compound; case; method; remark; Fermi contact term for ⁶⁹Ga [MHz]; anisotropic part (A∥ − a_iso)/2 of the ⁶⁹Ga hyperfine interaction [MHz]
β-gallium sesquioxide; Be_Ga–C_O center, charge 0, spin 1/2, on the Ga site with 4 O at a mean 1.84 Å and the O site with 3 Ga at a mean 1.87 Å, about C1 symmetry, nucleus: Ga with 4 O at 1.81 to 2.01 Å, 2.83 Å from the atom with the most spin; r2SCAN on HSE06 geometries; "this charge is never the stable one; the isotropic part lacks core polarization; in a test radical the isotropic part was over 25% off the all-electron value"; 106; 6.48